According to HSE06 hybrid DFT, Si on Hf's site next to interstitial Cu in monoclinic HfO2 in P21/c (charge 0, spin 1/2, about C1 symmetry, nucleus: Hf with 7 O at 2.04 to 2.24 Å, 5.13 Å from the atom with the most spin) has a net spin on the atom (in its Voronoi cell) of 0.005 electrons and a net d spin on the atom (in its PAW sphere) of 0.006 electrons.